Computed values

* BiSiTe₃ (P-31m): rev-vdW-DF2 Hill-averaged shear modulus GH 11.89 GPa, VRH-averaged elastic modulus E 30.31 GPa, elastic constant C11 56.38 GPa, elastic constant C12 20.67 GPa, elastic constant C13 11.38 GPa, elastic constant C33 23.84 GPa